DFT results

Formula  Space group  Case  Theory  Remark  F–N bond length at the defect (72-site supercell, single k-point) [Å]
wurtzite GaN  P63mc  Zn on Ga's site next to interstitial F, charge 0, C1 symmetry  HSE06 at r2SCAN's lattice  the structure may be metastable in r2SCAN  1.472